First-principles data

At the r2SCAN+SOC level, IrAsS₄ (#12) (remark: The undoped crystal's own electrons and holes change the coefficient by 10 μV/K or more up to 10¹⁹ per cm³ at 600 K and up to 10²⁰ at 900 K, and the second set's often at heavier doping and lower temperature too. Those values, of which some even have their sign reversed, hang on the gap, and on giving electrons and holes the same relaxation time. r2SCAN usually makes a gap too narrow. HSE06 gives these bands a gap of 0.91 eV) shows a undoped Seebeck coefficient (best conducting, 300 K) of -192 μV/K, a undoped Seebeck coefficient (best conducting, 600 K) of -82 μV/K, a undoped Seebeck coefficient (best conducting, 900 K) of -48 μV/K, a undoped Seebeck coefficient (second, 300 K) of -566 μV/K, a undoped Seebeck coefficient (second, 600 K) of -289 μV/K and a undoped Seebeck coefficient (second, 900 K) of -215 μV/K. According to r2SCAN meta-GGA, ZnSnAsP (#160) (remark: without LO-TO splitting) has a highest zone-center phonon frequency of 331 cm⁻¹. At the r2SCAN meta-GGA level, BaGaSbO₅ (#15) shows a static dielectric constant of 11.3. According to r2SCAN meta-GGA, BiGa2S4 (P4/nnc) has a mean on site force constant (Bi) of 92 N/m, a mean on site force constant (Ga) of 185 N/m and a mean on site force constant (S) of 134 N/m. At the r2SCAN meta-GGA level, YSF (#166) (at 300 K) shows a frequency below which heat is carried (50%) of 65 cm-1 and a frequency below which heat is carried (90%) of 169 cm-1. According to r2SCAN+U and HSE06, MgMn₄O₈ (#7) has a largest longitudinal e of 0.17 C/m², a largest longitudinal d of 1.3 pC/N, a largest shear d of 2.5 pC/N, a size of hydrostatic d of 0.7 pC/N, a largest longitudinal g of 14.7 mV m/N and a largest thickness coupling k2 of 0.1 %. According to r2SCAN+SOC, electrons in BaGa2SiS6 (P1) has a Seebeck coefficient at 300 K (doping 1e+18 per cm³) of -416 μV/K, a Seebeck coefficient at 300 K (doping 1e+19 per cm³) of -225 μV/K, a Seebeck coefficient at 300 K (doping 1e+20 per cm³) of -80 μV/K and a Seebeck coefficient at 300 K (doping 1e+21 per cm³) of -45 μV/K. At the r2SCAN+SOC level, Ru₂SeS₃ (#4) (remark: The undoped crystal's own electrons and holes change the coefficient by 10 μV/K or more up to 10¹⁸ per cm³ at 600 K and up to 10²⁰ at 900 K, and the second set's often at heavier doping and lower temperature too. Those values, of which some even have their sign reversed, hang on the gap, and on giving electrons and holes the same relaxation time. r2SCAN usually makes a gap too narrow. HSE06 gives these bands a gap of 1.45 eV) shows a undoped Seebeck coefficient (best conducting, 600 K) of -463 μV/K, a undoped Seebeck coefficient (best conducting, 900 K) of -316 μV/K, a undoped Seebeck coefficient (second, 600 K) of -434 μV/K, a undoped Seebeck coefficient (second, 900 K) of -294 μV/K, a undoped Seebeck coefficient (third, 600 K) of -409 μV/K and a undoped Seebeck coefficient (third, 900 K) of -278 μV/K.